Computed values

crystal; space group; system; method; remark; m_h* (harmonic average over directions) [m₀]; measured
3C-SiC; F-43m; -; TASK; -; 0.455; hole mass = 0.45 m_e (3C)
SnPbO2; Pm; 3 + 3 superlattice; DFT-LDA; -; 1.317; -
HfZrRu₂N₄ (hafnium zirconium ruthenium nitride); P2/m; -; DFT-LDA; doubtful: the gap is so narrow that the bands may be inverted; 0.647; -
delafossite CuInO2; R-3m; -; r²SCAN; doubtful; 3.197; -